Computed values

Calculations on the Ge_Zr defect in m-zirconium oxide (charge +1, spin 1/2, about C1 symmetry, nucleus: Ge with 6 O at 1.85 to 2.18 Å, part of the defect, 2.88 Å from the atom with the most spin) with PBEsol on HSE06 geometries yield a quadrupole coupling eQVzz/h of ⁷³Ge of -20.8 MHz and a net spin on the atom (in its Voronoi cell) of -0.002 electrons.